DFT results

compound  case  method  remark  onset of the O K-edge absorption (where the cross-section reaches 0.25 Mb) [eV]  centroid of the O K-edge absorption (over 528 to 548 eV) [eV]  peak energy of the O K-edge absorption (1st of 3 peaks) [eV]  peak energy of the O K-edge absorption (2nd of 3 peaks) [eV]  peak energy of the O K-edge absorption (3rd of 3 peaks) [eV]
amorphous InGaO_x (In/Ga = 1/5)  O atom (neighbours Ga at 1.87 Å (which has 4 O), Ga at 1.97 Å (4 O), In at 2.27 Å (5 O), In at 2.47 Å (6 O); 1.48 Å from the defect) at an O vacancy (charge +2; the missing O was bonded to 3 Ga; nearest metals Ga at 1.6 Å, Ga at 2.0 Å, Ga at 2.1 Å, In at 2.9 Å and Ga at 3.6 Å), broadened by 1 eV, energy scale aligned to the experimental peak of ZnO  r²SCAN with a full core hole  such values missed their lab check; a learned potential made the glass  532.53  538.41  534.0  537.2  541.8